Calculated properties

At the PBE0-D3(BJ) level, the gas-phase reaction TaF4(NHtBu) → TaF4(NH2) + Me2C=CH2 shows a magnitude of the transition state's imaginary frequency of 541 cm-1, a C-H distance in the transition state (breaking bond) of 1.156 Å, a N-C distance in the transition state (breaking bond) of 2.738 Å and a N-H distance in the transition state (forming bond) of 1.885 Å. At the PBE0-D3(BJ) level, the gas-phase reaction Mg(OiPr)2 + NH3 → Mg(NH2)(OiPr) + iPrOH shows a magnitude of the transition state's imaginary frequency of 378 cm-1, a N-H distance in the transition state (breaking bond) of 1.498 Å, a Mg-O distance in the transition state (breaking bond) of 1.975 Å, a O-H distance in the transition state (forming bond) of 1.090 Å and a Mg-N distance in the transition state (forming bond) of 2.012 Å. At the PBE0-D3(BJ) level, the gas-phase reaction Cu(OEt) → CuH + MeCHO shows a magnitude of the transition state's imaginary frequency of 844 cm-1, a C-H distance in the transition state (breaking bond) of 1.530 Å, a Cu-O distance in the transition state (breaking bond) of 1.951 Å and a Cu-H distance in the transition state (forming bond) of 1.594 Å. At the PBE0-D3(BJ) level, the gas-phase reaction Zr(NEtMe)4 → Zr(NHMe)(NEtMe)3 + C2H4 shows a magnitude of the transition state's imaginary frequency of 1034 cm-1, a C-H distance in the transition state (breaking bond) of 1.691 Å, a N-C distance in the transition state (breaking bond) of 1.536 Å and a N-H distance in the transition state (forming bond) of 1.157 Å.